First-principles data

crystal & space group & system & theory & result \\
\hline
infinite-layer SrCuO$_2$ & - & $\mathrm{Ca_{Sr}}$ defect, substitution level 1/8 & HISS & DOS near E$_F$ (about ±0.4 eV) 0.136 states/eV per atom \\
P-Ti$_3$AlC & - & $\mathrm{Nb_{Al}}$ defect, 25% Nb doping & WC & DOS near E$_F$ (about ±0.4 eV) 0.789 states/eV per atom \\
Pd$_3$Te$_4$ & I4$_1$/amd, tetragonal & - & DFT (r2SCAN) & DOS near E$_F$ (about ±0.4 eV) 0.532 states/eV per atom \\
Mo$_2$W$_2$Cr$_9$ & R3m, rhombohedral & - & DFT (r2SCAN) & DOS near E$_F$ (about ±0.4 eV) 1.063 states/eV per atom; formation energy referenced to the R$\bar{3}$m phases of W$_4$Cr$_9$ and Mo$_4$Cr$_9$ 0.145 meV per atom \\